Formula  Symmetry  Case  observed  Theory  Remark  Magnetization M [μ_B/atom]
Mn2Ga5  #127  (100) surface plane, 13.0 Å film  -  HSE06 hybrid DFT  -  1.01
BaScIrO6  #149  -  -  r2SCAN+rVV10  -  0.22
FeIr4Zn  #123  (101) surface plane, 10.5 Å film  -  r2SCAN meta-GGA  not the ground state  0.61
Cr4Rh4Ni5  I4/m  (110) surface, 19.4 Å film  -  r2SCAN+rVV10  -  0.90
CoPd  -  (0001) slab, about 8 Å thick ({111} on the underlying cubic axes), with Pt for the outermost Pd  -  DFT-LDA  -  0.96
Mn8Os2SiGe  #12  -  -  HSEsol  -  2.48
CdCo2F6  #162  (10-10) surface plane, 4.5 Å film  -  DFT (PBEsol)  -  0.67
SrRuFeO6  #149  (11-20) surface plane, 7.6 Å film  -  DFT (PBEsol)  doubtful  0.30
Ni3Co  P63/mmc  -  Co0.25Ni0.75 (alloy, fcc, Fm-3m): saturation moment per atom 0.876 μB (298 K)  BEEF-vdW  -  0.92
TiV6Mn2  #12  (100) surface plane, 4.4 Å film  -  r2SCAN+rVV10  doubtful  1.46
CrZn4  #87  (110) surface plane, 4.2 Å film  -  r2SCAN meta-GGA  -  0.65
RuCo4Al2Si3  Amm2  -  -  DFT (PBEsol)  -  0.22
DyMoB4  #55  (010) surface plane, 11.6 Å film  -  DFT (PBEsol)  -  0.80
SrReF6  #225  (110) surface plane, 9.2 Å film  -  r2SCAN meta-GGA  -  0.38
V4GaGe  P4/mmm  (101) surface, 11.7 Å film  -  DFT (PBEsol)  -  0.18
1T-CrTe2  #164  two-dimensional structure, 1 layer  -  DFT (PBEsol)  -  0.80